ordered Sn0.125Si0.875 [P-43m, cubic] by DFT-r2SCAN (remark: doubtful: it includes the strain energy of another functional's geometry) => mixing energy relative to Sn and Si in the Fd-3m structure 86.75 meV atom⁻¹
ordered Sn0.25Si0.75 [P-4m2, tetragonal] by LAK (remark: doubtful: it includes the strain energy of another functional's geometry) => mixing energy relative to Sn and Si in the Fd-3m structure 159.1 meV atom⁻¹
SnSi [F-43m] by DFT-r2SCAN (remark: doubtful: it includes the strain energy of another functional's geometry) => mixing energy relative to Sn and Si in the Fd-3m structure 162.0 meV atom⁻¹
Sn3Si5 [P-43m] by revPBE (remark: doubtful: it includes the strain energy of another functional's geometry) => mixing energy relative to Sn and Si in the Fd-3m structure 141.4 meV atom⁻¹